compound; system; method; remark; result
interstitial molecular O2 in amorphous In-Ga-Zn-O with In:Ga:Zn of 1:1:2; sites beside voids, averaged; HSE06 hybrid DFT; "a learned potential made the glass; not checked against measurements; it may sooner change its charge at most sites; a lower hop is often missed; one hop doesn't show how mobile it is; the sites that gave a value needn't be typical"; minimum Ea for one intersite jump of O2 (q = 0) 1.80 eV
bare Cu(111) slab; "C atom (in C2H6N; bonded to 3 H and N; one of 4 alike) of the adsorbed product of the step Ti(NMe2)3* → Ti(NMe2)2* + NMe2* (earlier: Ti(NMe2)4 dissociates at its bond to NMe2), coverage = 1.14/nm2"; PBEsol ΔSCF on r²SCAN+rVV10 geometries; "its lab check passed, but had no case like this; the product may have lower forms"; C 1s BE (vs. EF, one-point calibration to experiment) 285.13 eV
reaction Ru(tmm)(CO)3* → Ru(CH2C(CH)CH2)(CO)3* + H* on Al-terminated RuAl(100) precovered with 22.3 Ru per nm²; 1.61 nm² cell, tmm: trimethylenemethane; RPBE//rev-vdW-DF2; "the program warned about an electronic state; the search may have missed a lower arrangement of the layer; it binds differently on the clean surface"; ETS(covered) − ETS(clean), both relative to the gas phase -3.61 eV
bare iridium (111) substrate; "band of the rock of CH3 bonded to Si (mixed with the antisymmetric Si-C stretch of CH3 bonded to Si; the 2nd highest in wavenumber of 3 such; 2 modes per cell) at the reacting site after the step SiHMe3 → SiMe3* + H*, supercell cross-section 1.0 nm²"; r²SCAN+rVV10; "not checked against measurements; the product may have lower forms"; infrared intensity per cell for polarization perpendicular to the surface 0.1 km/mol
initially bare (110)-oriented GaAs after a surface uptake of 6.7 × 10¹⁴ HCl/cm²; removal of one surface atom as AsCl3(g), 1.35 nm^2 surface supercell; RPBE//r²SCAN+rVV10; "not checked against measurements; a rebuilt layer, which a real surface needn't reach; an upper bound"; E_removal (easiest site found, any ligands from the surface) 2.30 eV
non-crystalline In-Zn oxide of metal composition In:Zn = 5:1; "Zn atom (bonded to 4 O; 3.85 Å from the defect) at interstitial H (charge -1; as a hydroxyl; nearest metals Zn at 2.5 Å, In at 2.6 Å, In at 2.9 Å, In at 2.9 Å and In at 3.0 Å)"; r2SCAN meta-GGA; "not checked against measurements; a learned potential made the glass; it may ionize in a larger cell; metals trap two of the electrons, and in HSE06 such forms are almost never as stable as charge +1; without the cell's charged background, about 0.2 eV higher per unit of positive charge; with the core hole its sign may differ"; "initial-state Zn 1s binding energy relative to the average for zinc in the defect-free film -0.35 eV; Zn 1s BE shift (initial state only, same atom, defective minus pristine) -0.06 eV"
gaseous WF6(SMe2); name: (dimethyl sulfide)hexafluorotungsten; G0W0@ωB97X-D3(BJ)//ωB97X-D3(BJ); not checked against measurements; "EB of occupied level 19 (numbered from the HOMO, degenerate levels grouped) 21.0 eV; EB of occupied level 20 (numbered from the HOMO, degenerate levels grouped) 24.0 eV; EB of occupied level 21 (numbered from the HOMO, degenerate levels grouped) 26.5 eV; EB of occupied level 22 (numbered from the HOMO, degenerate levels grouped) 36.1 eV; EB of occupied level 23 (numbered from the HOMO, degenerate levels grouped) 37.0 eV"
(110) surface of germanium with every outermost atom terminated by a single hydrogen atom; "etch step (*Ge)(*GeH)Ge(OH)2 + H2O(g) + NH3(g) → (*Ge)Ge(OH)3 + *GeH2 + NH3(g) (H2O breaking the Ge-Ge chain bond, with NH3 as the proton's relay; once the site has reacted with 1 H2O), supercell cross-section 1.36 nm²"; HSE06-D3(BJ)//r²SCAN+rVV10; its k-points omit Γ, so the gap may be too wide; "calculated gap between the highest occupied and lowest unoccupied levels of the thin slab before reaction, including surface states 2.38 eV; highest occupied orbital energy of the initial slab on the absolute vacuum scale -5.19 eV; lowest unoccupied level of the slab relative to the vacuum level before reaction -2.80 eV; calculated band gap of the thin slab at the transition state, including surface states 1.93 eV; calculated thin-slab band gap including surface states after the reaction step and removal of any gaseous product 2.10 eV; vacuum-aligned highest occupied level of the product slab, free of gaseous products -5.09 eV"
dissociation of adsorbed RhH(CO)4 into adsorbed Rh(CO)4 and H on CO-precovered Rh(111) (6.0 CO per nm²); cell cross-section 1.01 nm^2; rev-vdW-DF2; "this method puts whole depositions too far uphill; a ligand is bound by another atom than usual; an adsorbed state may be short-lived; it may split as it lands; the layer rearranges into a higher form than its reference, and a lower one may exist"; energy of reaction with all species adsorbed separately -0.79 eV
a-Ga2O3; "O atom (bonded to 3 Ga; 2.91 Å from the defect) at an O vacancy (charge 0; the missing O was bonded to 3 Ga; nearest metals Ga at 1.6 Å, Ga at 1.7 Å, Ga at 1.8 Å, Ga at 3.2 Å and Ga at 3.4 Å)"; LAK on r²SCAN geometries; "such values missed their lab check; a learned potential made the glass"; C_Q(¹⁷O) 5.29 MHz
amorphous Ga-Zn oxide (Ga:Zn = 1:2); O atom (neighbours Ga at 1.85 Å (which has 4 O), Zn at 1.93 Å (4 O), Zn at 1.94 Å (4 O)), defect-free, quenched sample 7, 1 eV broadening, energy scale calibrated to ZnO's measured peak; LAK with a full core hole on r²SCAN geometries; "not checked against measurements; a learned potential made the glass"; "O K-edge absorption cross section at the 1st of 2 peaks 1.21 Mb; oxygen K-edge photoabsorption cross section at peak 2 of 2 0.49 Mb"
the aqueous cleavage of the Si-O bond of Si(C6H5)(OH)2-OSiH3 (a cluster model of a low-k film or a silane's monolayer) by acid hydrolysis with H3O⁺; 3 further explicit waters, etchant at 1 mol/L, associative path; r²SCAN-D4/SMD//B3LYP-D4; "this method missed its lab check; the change with temperature is unreliable; probably too high, as the hydronium must stay beside the bond"; "base-10 logarithm of the per-bond Eyring rate in s⁻¹ at 80 °C and an etchant concentration of 1 mol L⁻¹ -0.2; base-10 logarithm of the per-bond Eyring rate in s⁻¹ at 160 °C and an etchant concentration of 1 mol L⁻¹ 0.4"
pristine monoclinic ZrO2(-111); Cl atom (bonded to 2 Zr of the surface) of reacted SiMeCl3 (split into CH3Cl2Si (on O and Zr) and Cl (on Zr)), coverage = 0.75/nm2; HSE06 ΔSCF on r²SCAN+rVV10 geometries; "not checked against measurements; other products may be lower"; core-level Cl 2p3/2 binding-energy shift (relative to Cl bonded to Si in gaseous SiMeCl3) -2.91 eV
Si(100)-p(2×2) (clean, buckled dimers); band of the symmetric Hf-Cl stretch of Cl bonded to Hf (one mode per cell) at the reacting site after the step HfCl3* → HfCl2* + Cl* (earlier: HfCl4 dissociates at its bond to Cl), supercell cross-section 1.2 nm²; rev-vdW-DF2; "not checked against measurements; the product may have lower forms"; infrared intensity per cell for polarization perpendicular to the surface 7.4 km/mol
α-cristobalite SiO2(101) with 4.9 single silanols per nm²; band of the antisymmetric C-H stretch of CH3 bonded to Si (4 modes per cell) at the reacting site after the step O-H* + SiMe3(OMe) → O-SiMe2(OMe)* + CH4, 1.6 nm² cell; r²SCAN+rVV10; "such values missed their lab check in r2SCAN+rVV10; the product may have lower forms"; "harmonic wave number of the lowest-energy mode in the band 3098 cm⁻¹; upper end of the band's harmonic frequency range 3107 cm⁻¹"
low-density a-InGaZnO4 (ρ = 5.24 g/cm³); "O atom (neighbours Zn at 2.02 Å (which has 4 O), In at 2.07 Å (6 O), Zn at 2.14 Å (5 O), In at 2.18 Å (4 O); 5.28 Å from the defect) at an O vacancy holding one H (charge 0; as H on metal; the missing O was bonded to 2 Ga and 1 Zn; nearest metals Ga at 1.7 Å, Zn at 2.0 Å, Ga at 2.3 Å, Zn at 3.0 Å and Zn at 3.4 Å)"; r2SCAN meta-GGA; "a learned potential made the glass; it may ionize in a larger cell; this form is never the stable one in HSE06"; "site-projected s spin magnetisation (PAW sphere) 0.008 electrons; α minus β p-electron population in the atom's PAW sphere 0.073 electrons"